Simulation summary

| formula | space group | theory | remark | result |
|---|---|---|---|---|
| strontium iridium vanadium oxide Sr2IrVO6 | I4/m, No. 87 | PET-OMat-S (machine-learned potential) | - | stiffness matrix element C11 218.8 GPa; stiffness matrix element C12 82.09 GPa; stiffness matrix element C13 137.0 GPa; stiffness matrix element C33 258.9 GPa; stiffness matrix element C44 -40.24 GPa |
| bcc metallic silver | - | EAM (force field) | - | stiffness matrix element C11 94.32 GPa; stiffness matrix element C12 102.1 GPa; stiffness matrix element C44 55.37 GPa |
| strontium tin oxide SrSnO2 | P4mm, No. 99 | r²SCAN+rVV10 | doubtful: the cell is unstable against strain in DFT | stiffness matrix element C11 95.62 GPa; stiffness matrix element C12 108.0 GPa; stiffness matrix element C13 44.75 GPa; stiffness matrix element C33 27.39 GPa; stiffness matrix element C44 33.97 GPa |
| Cd2PbSSe2 | P-3m1, No. 164 | WC | - | stiffness matrix element C11 107.1 GPa; stiffness matrix element C12 48.42 GPa; stiffness matrix element C33 104.5 GPa |